{"formula": "2H-SiC", "sg": "P6_3mc", "case": "input structure: wurtzite (B4)", "xc": "WC", "energy relative to the P3m1 structure [meV/atom]": 4.28}
{"formula": "wurtzite ZnS", "xc": "DFT (PBEsol)", "energy relative to the P3m1 structure [meV/atom]": 1.99}
{"formula": "CuAu-I ordered In0.5Ga0.5As", "sg": "P-4m2", "xc": "WC", "energy relative to the P3m1 structure [meV/atom]": -18.20}
{"formula": "ordered ZnS0.5Se0.5", "sg": "R3m", "xc": "DFT (LDA)", "remark": "doubtful: it includes the strain energy of another functional's geometry", "energy relative to the P3m1 structure [meV/atom]": -3.76}